Simulation summary

With HSE06, we obtain for the N_O defect in amorphous InGaZnO4 with a low mass density of 5.53 g cm⁻³ (O site originally coordinated by Ga (1.87 Å) and three In (2.11, 2.24 and 2.42 Å)) (remark: a learned potential made the glass; not checked against measurements, and a related check on crystals missed; a single hole may be bound too weakly; one site in one model; includes a lasting rearrangement of the glass) an effective two-electron correlation energy (U_eff) of -0.90 eV.